DFT results

| Crystal | Space group | System | Functional | Remark | Result | experiment |
|---|---|---|---|---|---|---|
| ilmenite-type MgGeO3 | R-3 | - | HSE | - | lattice thermal conductivity along the a axis at 300 K from the Boltzmann transport equation with HSE06 17.57 W/(m·K); lattice contribution to the thermal conductivity along b at 300 K (Boltzmann transport, HSE06 hybrid functional) 17.57 W/(m·K); lattice thermal conductivity along the c axis at 300 K (BTE, HSE06) 13.64 W/(m·K); thermal-conductivity-weighted median phonon mean free path at 300 K from HSE06 BTE calculations 61.9 nm; HSE06-BTE average κ_lat at 300 K with no isotope scattering 16.69 W/(m·K); four-phonon scattering fraction for heat-carrying phonons at 300 K (BTE, HSE06) 3.1 % | - |
| Dy2Fe5B4 | Fmmm | - | r²SCAN | 4f moments left out; the magnetic order is undecided | net spin moment 0.46 Bohr magnetons per atom | - |
| trigonal Ta₆CN | P3̄1c, no. 163 | - | r²SCAN | - | cell volume per atom 14.9 Å3/atom | - |
| Ru2B3 | P63/mmc | - | GGA-PBEsol | - | electrical resistivity of a square nanowire 8 nm wide at 300 K 13.3 μΩ cm | - |
| Mg4HgS5 | R3m | - | HSE | - | calculated band gap 2.32 eV | - |
| rhombohedral SrPb₃S₄ | R3̄m, no. 166 | - | r²SCAN | - | net spin moment 0.00 Bohr magnetons per atom | - |
| tetragonal GaV₂O₄ | I4₁/amd, no. 141 | - | r2SCAN+U | - | formation enthalpy -2.37 eV atom⁻¹ | - |
| triclinic Zr₂₃S₃₂ | P1, no. 1 | - | r²SCAN | - | ratio of the second-largest to the largest principal plasma energy 0.98; flat-surface solar absorptance 52 %; T_vis (daylight, 10 nm thick film) 54 %; Q_LSP (−ε′/ε″) at 633 nm 0.33; reflectance at 633 nm 48 %; difference in reflectivity between polarization directions at a wavelength of 633 nm 22 points | - |
| monoclinic Cs₂Th₃Te₆ | C2/m, no. 12 | - | linear response in r2SCAN | - | electron-phonon mass enhancement parameter λ at the r2SCAN level 1.00 | - |
| orthorhombic ZnV₃O₈ | Iba2, no. 45 | - | r2SCAN+U | - | mean free path at which the normalized cumulative κph reaches 0.5 at 300 K in r²SCAN+U BTE calculations 18.9 nm; r2SCAN+U BTE 4ph share of heat-carrying phonon scattering at T = 300 K 18.2 % | - |
| cubic perovskite TlMnF₃ | - | - | r²SCAN | - | max. atomic moment 4.22 Bohr magnetons; volume magnetization μ0M 0.00 T; magnetic energy difference ΔE = E_other − EFM (lowest-energy other order) -41 meV per magnetic atom | ordered moment = 4.9 μB (cubic perovskite, for Mn, 4.2 K, neutron diffraction) |
| rhombohedral Ag₆(TeO₆)(O₂) | R3̄, no. 148 | - | r2SCAN+rVV10 | - | max. atomic moment 0.29 Bohr magnetons; volume magnetization μ0M 0.00 T; magnetic energy difference ΔE = E_other − EFM (lowest-energy other order) -19 meV per magnetic atom | - |
| trigonal TmAgTe₂ | P3̄m1, no. 164 | (101̄1) face | r2SCAN+rVV10 | - | surface formation energy 0.48 J m⁻² | - |
| cubic Mo₃Pd | Pm3̄n, no. 223 | - | r²SCAN | - | majority-minus-minority spin polarisation of the current 0.00 %; minimum plasma frequency over all directions 4.94 eV; plasma frequency maximized over polarization directions 4.94 eV; ρλ figure of merit 8.9 10⁻¹⁶ Ω m²; ρλ figure of merit along the optimum axis 8.9 10⁻¹⁶ Ω m²; resistivity × electron MFP, worst axis 8.9 10⁻¹⁶ Ω m² | - |
| orthorhombic Ho₂Hg₃Pb₃ | Pmmm, no. 47 | - | r²SCAN | - | formation enthalpy -0.39 eV atom⁻¹ | - |
| trigonal Sb₃Te₂Se | P3̄m1, no. 164 | - | vdW-DF-cx | - | cell volume per atom 30.1 Å3/atom | - |
| PbTi2O6 | Pbcn | - | HSEsol | - | calculated band gap 3.53 eV | - |
| rhombohedral Sr₃MoO₆ | R3̄, no. 148 | - | r²SCAN | - | shear modulus of elasticity 38 GPa; modulus of elasticity 100 GPa | - |
| alpha-PbO2-type MgH₂ | - | - | r²SCAN | - | calculated Kane parameter Ep for the transition across the lowest direct bandgap 0.00 eV | - |
| orthorhombic Mn₃B | Cmcm, no. 63 | - | r2SCAN, for the best-conducting or the mean polarisation | above a zero of ε1 at 0.22 eV that is too damped to count | energy of the first plasmon for the polarisation of highest conductivity or averaged over polarisations 14.72 eV | - |
| monoclinic Ag₅Au₅Zn₂ | C2/m, no. 12 | - | r2SCAN, intrinsic part, bands filled at 300 K | - | SHC for spin along the spin-current direction (r2SCAN) 145 ħ/e S/cm; spin Hall conductivity σSH from the r2SCAN meta-GGA 300 ħ/e S/cm | - |
| Sr2CuFeO3S | P4/nmm | - | r²SCAN | - | cell volume per atom 14.8 Å3/atom | - |
| rhombohedral Bi₂MgMnO₆ | R3, no. 146 | - | r2SCAN+U | without scattering by spins | κph,a (300 K, r2SCAN+U BTE) 3.76 W/(m·K); lattice contribution to the thermal conductivity along b at 300 K (Peierls–Boltzmann equation, r2SCAN with a Hubbard U correction) 3.76 W/(m·K); κph ∥ c (300 K, BTE, r2SCAN with Hubbard U) 3.81 W/(m·K); maximum directional κL at 300 K from the r2SCAN+U phonon Boltzmann transport equation 3.81 W/(m·K); orientation-averaged κph at 300 K with all elements monoisotopic (Boltzmann transport, r2SCAN with a Hubbard U correction) 3.78 W/(m·K) | - |
| tetragonal Cs₂K₂OI₂ | I4/mmm, no. 139 | - | r²SCAN | - | net spin moment 0.00 Bohr magnetons per atom | - |